| Formula | Symmetry | Case | Theory | Remark | Result | lab value |
|---|---|---|---|---|---|---|
| rhombohedral CaK2C2O6 | R-3m | - | PBE0@PBE | - | calculated band gap 7.30 eV | - |
| orthorhombic Mo3NbS8 | Pmm2 | +4.5% shear strain between [100] and [001] | MS2 | - | calculated band gap 0.00 eV | - |
| rhombohedral ordered MgSn0.5Si0.5O3 | R3 | - | PBEsol+D3(BJ) | - | elastic Debye temperature 700.4 K | - |
| B2 RhAl | - | on the lattice of FeRh | LDA | - | mean Fermi velocity 4.762 10⁵ m/s | - |
| monoclinic PdPt3GeSi3 | Pm | - | optB88-vdW | doubtful: it includes the strain energy of another functional's geometry | formation energy -0.52 eV per atom | - |
| rock-salt PbTe | Fm-3m | +1% biaxial strain in the (001) plane | GW (G0W0 from PBEsol) | - | calculated band gap 1.08 eV | unstrained PbTe (Fm-3m): band gap 0.29 eV (bulk) |
| orthorhombic ordered Hf0.5Ti0.5NbSi4 | Amm2 | - | MACE-MPA-0 (machine-learned potential) | - | bulk modulus 166 GPa | - |
| cubic MnAgK2F6 | Fm-3m | - | MACE-MPA-0 (machine-learned potential) | - | volume 16.5 Å³ per atom | - |